Simulation summary

V$_{2}$O$_{5}$, ultrathin sheet, under an in-plane biaxial strain of +1.5% / HSEsol / calculated minimum direct band gap: 3.186 eV